crystal & system & functional & remark & result \\
\hline
a-Al2O3/a-InGaZn4O7 stack & added Si atom (bonded to 4 O at 1.63 to 1.69 Å; 2.6 Å into the amorphous InGaZn4O7 from the interface) at Si on Zn's site with added H (charge +3; 2.3 Å into the amorphous InGaZn4O7 from the interface) in a stack & PBEsol ΔSCF on HSE06 geometries & atoms' shifts narrowly missed their lab check; one small model of the interface; includes a wider rearrangement of the stack & EB(Si 2p) with respect to the VBM of a-InGaZn4O7, calibrated with a single experimental peak 101.74 eV \\
model structure 2 for the SiO2-on-Si(111) system & mean line of the regular Si atoms inside the Si in a stack & PBEsol ΔSCF on HSE06 geometries & one small model of the interface & Si 2p core-level binding energy referenced to the VBM of silicon and calibrated against one experimental peak 99.62 eV \\
Ru(0001)–amorphous SiO2–Ru(0001) junction with O added at an areal density of 1.1 nm⁻² & Si atom (bonded to 4 O at 1.62 to 1.67 Å; 5.0 Å into the amorphous SiO2 from the electrode's outer plane) in a stack & LAK ΔSCF on r²SCAN geometries & atoms' shifts narrowly missed their lab check; one small model of the interface; the oxide's binding energies are probably too high & BE(Si 2p) from the Fermi level after calibration against a single measured line 103.65 eV \\
HfO2/SiO2 (IL)/Si(001) & mean line of the regular Si atoms inside the amorphous SiO2 on the channel's lower face in a stack & HSE06 ΔSCF & one small model of the interface; includes this model's interface dipole & Si 2p core-level binding energy referenced to the VBM of silicon and calibrated against one experimental peak 103.06 eV \\
model 2 of a 4H-SiC slab with SiO2-covered polar surfaces & mean line of the regular Si atoms inside the 4H-SiC in a stack & PBEsol ΔSCF on HSE06 geometries & one small model of the interface & silicon 2p photoelectron binding energy Eb below the 4H-SiC valence-band top, calibrated to one experimental reference line 99.79 eV \\